First-principles data

1. Sc<sub>2</sub>Hf<sub>2</sub>Al (Cmcm, #63): DFT-r2SCAN net spin moment 0.00 μB per atom
2. Pu2IBr3 (C2/m): r2SCAN+rVV10 mean Pu Bader volume 23.7 Å3, mean I Bader volume 43.8 Å3, mean Br Bader volume 35.6 Å3
3. triclinic Er2MnC4 (P-1): DFT-r2SCAN Er 5d partial density of states at the Fermi level per eV per Er atom 0.21, Mn 3d partial density of states at the Fermi level per eV per Mn atom 0.58, C 2p partial density of states at the Fermi level per eV per C atom 0.16
4. Ca2Ir12P7 (P-3): DFT-r2SCAN enthalpy of formation -0.67 eV/atom
5. Rb<sub>2</sub>Na<sub>4</sub>Be<sub>2</sub>O<sub>5</sub> (P4<sub>2</sub>/mnm, #136): DFT-HSE06 calculated band-gap energy 4.14 eV
6. Ca2Mg2Zn (C2/c): DFT-r2SCAN electric field gradient (EFG) V<sub>zz</sub> at calcium nuclei 0.56 ×10²¹ V/m², asymmetry parameter η of the Ca EFG tensor 0.56, magnitude of the Ca quadrupole coupling constant 0.557 MHz, Ca NQR frequency ν<sub>NQR</sub> (highest line) 0.116 MHz, electric field gradient (EFG) V<sub>zz</sub> at magnesium nuclei 0.70 ×10²¹ V/m², asymmetry parameter η of the Mg EFG tensor 0.76
7. La<sub>6</sub>As<sub>3</sub>P<sub>2</sub>Te (C2/m, #12): r2SCAN+rVV10 Te 5p partial density of states at the Fermi level per eV per Te atom 0.042
8. Rb<sub>3</sub>CuCl<sub>5</sub> (Ibam, #72): r2SCAN+rVV10 compression modulus 17 GPa
9. Zn<sub>2</sub>GeSe<sub>4</sub> (I-4, #82): DFT-r2SCAN compression modulus 45 GPa
10. KSrFeCmO<sub>6</sub> (F-43m, #216): r2SCAN+U Im ε<sub>inter</sub> at ħω = 0.5 eV 0.39, Im ε<sub>inter</sub> at ħω = 0.75 eV 2.0, Im ε<sub>inter</sub> at ħω = 1 eV 13, Im ε<sub>inter</sub> at ħω = 1.25 eV 18, Im ε<sub>inter</sub> at ħω = 1.5 eV 16, Im ε<sub>inter</sub> at ħω = 2 eV 6.6
11. BiGaRuO<sub>6</sub> (P4<sub>2</sub>nm, #102): DFT-r2SCAN Ru–O nearest-neighbor distance 1.95 Å, Ga–O nearest-neighbor distance 1.97 Å, Bi–O nearest-neighbor distance 2.13 Å
12. Ba2MoN3 (Cmce): DFT-r2SCAN real dielectric function ε<sub>1</sub>(633 nm) 3.9, Im(ε) at 633 nm 1.7